SiO2(101) surface (α-cristobalite) bearing 4.9 OH/nm² as single silanols, reaction O-AlMeCl* + OH → O-AlCl(OH)* + Me (ligand's substitution by a radical; following O-H* + AlMe2Cl → O-AlMeCl* + CH4; the grafted Al is bonded to one O and one OH of the surface), 1.63 nm² cell / r²SCAN+rVV10 (remark: the saddle may be that of another motion) / Al-O distance at the transition state (a bond that the reaction forms) 1.73 Å / Al-C distance at the transition state (a bond that the reaction breaks) 2.31 Å / lower bound on the transition state's imaginary frequency 55 cm-1